Computed values

* Pt2Ag3Au3 [Fmmm]: LDA mean atomic volume 15.9 Å³/atom
* LaAg4Si2 [I4/mmm]: WC theoretical bandgap energy 0.00 eV
* BaLaZn2Sb2 [P-3m1]: r²SCAN (remark: doubtful) ρ × λ parallel to the c axis 21.59 10⁻¹⁶ Ω m²
* TaRuNi4 [F-43m]: r²SCAN (remark: doubtful) incompressibility 254 GPa
* YRu2AlSi [I4mm]: MACE-MPA-0 (machine-learned potential) incompressibility 122 GPa
* La2AgGa3 [P3m1]: PBEsol (remark: doubtful) ρ(300 K) 82.2 μΩ cm
* CaScZn4 [Pmmm], -2% isotropic strain within the (001) plane: r²SCAN lattice constant a 3.271 Å, lattice parameter b 4.304 Å, cell parameter along the c axis 7.781 Å, mass density 5.252 g/cm^3, average nearest-neighbor distance 2.656 Å, min. Ca–1NN distance 3.038 Å
* HfTi2V6Mn3 [Immm]: HISS electronic DOS in a window of about ±0.4 eV centered on the Fermi energy 0.592 states/eV per atom
* Ag3AuSn [Cm]: r²SCAN+rVV10 electronic DOS in a window of about ±0.4 eV centered on the Fermi energy 0.263 states/eV per atom
* LiYAuAl [F-43m]: PBEsol (remark: doubtful) static εr 26.9
* Cd3Zn4Se7 [R3m], -1% biaxial strain in the (0001) plane: HSE06 (remark: without LO-TO splitting) top zone-centre optical mode 242 1/cm
* AlB4N5 [R3m]: HSE06 theoretical minimum direct band gap 5.507 eV, direction-averaged hole mass mh (harmonic mean) 0.878 m0
* Na2InSbI5Br [P1]: HSE06 (remark: doubtful: it includes the strain energy of another functional's geometry) mixing energy relative to Na2InSbI6 and Na2InSbBr6 in the R3 structure 5.068 meV atom⁻¹
* Cu2CdSiSe4 [Pmn21], +4.5% shear strain between [100] and [001]: PBEsol E(ε) − E(0) 3.061 meV atom⁻¹, shear stress τ 0.991 GPa
* Al3P2Sb [P3m1]: HSE06 theoretical bandgap energy 0.87 eV
* Ag2Au3Sn [P1]: PBEsol electronic DOS in a window of about ±0.4 eV centered on the Fermi energy 0.264 states/eV per atom, ω_max(Γ) of the simulation cell 153.3 1/cm, mixing energy relative to Au5Sn and Ag5Sn in the R32 structure -36.58 meV atom⁻¹